Crystal & Case & Method & Remark & Reaction energy of filling the O vacancy (negative if favourable) (from ½F2, charge 0 when empty and +1 when filled, Fermi level at the conduction band minimum) [eV] & Reaction energy of filling the O vacancy (negative if favourable) (from ½F2, charge +2 when empty and +1 when filled, Fermi level at the conduction band minimum) [eV] \\
\hline
F occupying the oxygen site in amorphous 2:1:1 In-Ga-Zn oxide & O site with Ga–O = 1.87 Å and In–O = 2.10, 2.25 Å before defect formation & HISS & a learned potential made the glass; not checked against measurements; one site in one model & -4.78 & -5.08 \\